We ran DFT-r2SCAN on an O atom (bonded to 2 Ga and 1 Zn; 2.28 Å from the defect) at interstitial H (charge -1; as a hydroxyl; nearest metals Zn at 2.4 Å, Ga at 2.6 Å, In at 2.6 Å, In at 2.7 Å and Ga at 2.9 Å) in amorphous InGaZnO4 of low density (5.24 g/cm³) (remark: not checked against measurements; a learned potential made the glass; metals trap two of the electrons, and in HSE06 such forms are almost never as stable as charge +1; without the cell's charged background, about 0.2 eV higher per unit of positive charge; with the core hole its sign may differ) and found that its initial-state contribution to the O 1s binding energy shift from the average over O atoms in the defect-free film is 0.07 eV and its initial-state O 1s core-level binding energy shift relative to the same atom in the defect-free structure is 0.18 eV.